We ran HSE06 on Bi1 Ca1 La1 O6 Sr1 (Pc) and found that its calculated least direct gap is 4.13 eV, its calculated band gap with spin-orbit coupling is 3.77 eV, its density is 6.23 g/cm³ and its energy above competing phases is 51 meV/atom. When Cu1 Li1 Pd1 (P4mm) is calculated with r²SCAN, the energy of formation is -0.2 eV/atom. We ran r²SCAN on the (100) facet of CoSb₃ skutterudite (no spin) and found that its surface energy is 0.9 J/m2. We ran r²SCAN on the (111̄) facet of B1 Ga7 Nb8 O32 (Cm) and found that its surface energy is 0.9 J/m2. We ran r²SCAN+rVV10 on Sb2 Sc5 Te2 (Cmce) and found that its energy of formation is -1.1 eV/atom. When Lu4 N2 S3 (C2/m) is calculated with r²SCAN, the shear modulus is 54 GPa and the Young's modulus is 135 GPa. We ran r²SCAN on the (010) facet of M'-LuTaO₄ and found that its ionization energy is 8.0 eV. When sulvanite-type Cu3TaSe4 (P-43m) is calculated with DD-RSH-CAM with spin-orbit coupling, the calculated excess of the least direct gap over the band gap by DD-RSH-CAM is 0.62 eV.